Computed values

* Sr$_{2}$SeS$_{5}$ [P1, no. 1]: DFT (LDA) (remark: doubtful: it includes the strain energy of another functional's geometry) heat of formation -1.15 eV/atom
* CaSF [C2/m, no. 12]: SOGGA heat of formation -2.61 eV/atom
* ZnAgCdPt [P4mm, no. 99]: DFT-PBEsol heat of formation -0.15 eV/atom
* HgPt$_{4}$Cd$_{3}$ [I4/mmm, no. 139]: PET-OMAD-S (machine-learned potential) heat of formation -0.26 eV/atom
* InZr$_{2}$ [P6$_{3}$/mmc, no. 194]: MACE-MPA-0 (machine-learned potential) heat of formation -0.27 eV/atom
* CdGeBr$_{6}$ [R$\bar{3}$, no. 148]: DFT-HSE06 heat of formation -0.63 eV/atom
* Ce$_{3}$Na$_{2}$RbS$_{6}$ [C2/m, no. 12]: DFT-PBEsol heat of formation -1.71 eV/atom
* KCsSe [P4/nmm, no. 129]: DFT (LDA) heat of formation -1.31 eV/atom
* ZnMgSe$_{2}$ [Pmn2$_{1}$, no. 31]: SCAN+rVV10 heat of formation -1.01 eV/atom
* AlCu$_{4}$Ti [Cmmm, no. 65]: MS2 (remark: doubtful: it includes the strain energy of another functional's geometry) heat of formation -0.22 eV/atom
* YAgCuIn [F-43m]: DFT-PBEsol heat of formation -0.36 eV/atom
* NiZnTa [P6$_{3}$/mmc, no. 194]: SCAN+rVV10 heat of formation -0.19 eV/atom
* Ta$_{2}$Hf$_{2}$CN$_{3}$ [Cmmm, no. 65]: r²SCAN+SOC heat of formation -1.32 eV/atom
* Mg$_{3}$TeS$_{2}$ [Cmc2$_{1}$, no. 36]: DFT (LDA) (remark: doubtful: it includes the strain energy of another functional's geometry) heat of formation -1.28 eV/atom
* Mg$_{2}$Cu$_{4}$SiGeS$_{8}$ [Pm, no. 6]: r²SCAN+rVV10 heat of formation -0.84 eV/atom
* SnMoS2Se2 [P3m1]: r²SCAN+rVV10 heat of formation -0.47 eV/atom
* Au$_{2}$Li$_{6}$IBr$_{3}$ [C2, no. 5]: PET-MAD-S 1.6+D3(BJ) (machine-learned potential) heat of formation -1.23 eV/atom
* GeSnS2Se2 [Pm]: r²SCAN+rVV10 heat of formation -0.36 eV/atom
* Cd$_{3}$PtBa [I4mm, no. 107]: r²SCAN+D3(BJ) heat of formation -0.44 eV/atom
* SnInNi$_{2}$ [P4/mmm, no. 123]: DFT-r2SCAN heat of formation -0.03 eV/atom
* Na3LiCl4 [Imm2]: DFT-HSE06 heat of formation -1.90 eV/atom
* Zn$_{6}$S$_{2}$Te$_{3}$Se [P1, no. 1]: DFT (LDA) heat of formation -0.48 eV/atom
* Ca$_{9}$Te$_{2}$Se [C2/m, no. 12]: AM05 (remark: doubtful: it includes the strain energy of another functional's geometry) heat of formation -0.74 eV/atom
* Sn2TiSe6 [R-3]: r²SCAN+rVV10 (remark: doubtful: it includes the strain energy of another functional's geometry) heat of formation -0.67 eV/atom
* B$_{5}$N$_{4}$P [Imm2, no. 44]: optB86b-vdW (remark: doubtful: it includes the strain energy of another functional's geometry) heat of formation -0.86 eV/atom
* Pd$_{2}$Fe$_{2}$Sc$_{3}$Zr [I4mm, no. 107]: OFR2 heat of formation -0.50 eV/atom
* NaSnAs [P63mc]: r²SCAN+rVV10 heat of formation -0.42 eV/atom
* Sr2Pd2SbAs [C2/m]: DFT-PBEsol heat of formation -0.92 eV/atom
* MgPb$_{3}$S$_{3}$Se [R3m, no. 160]: DFT-r2SCAN heat of formation -0.87 eV/atom
* HgPb$_{3}$S$_{3}$Te [Pmm2, no. 25]: SevenNet-0 (machine-learned potential) heat of formation -0.37 eV/atom
* PdBa$_{3}$As$_{4}$ [Immm, no. 71]: DFT-PBEsol heat of formation -0.91 eV/atom
* V$_{2}$MoS$_{6}$ [R$\bar{3}$, no. 148]: DFT-HSE06 (remark: doubtful: it includes the strain energy of another functional's geometry) heat of formation -0.78 eV/atom